r²SCAN gives Nb5Ir4Ga in P4/mmm, No. 123 a formation energy of -0.54 eV per atom.